According to optB88-vdW, TiIr [Pnma, No. 62] has an average DOS within approximately ±0.2 eV of the Fermi level of 0.870 states/eV per atom.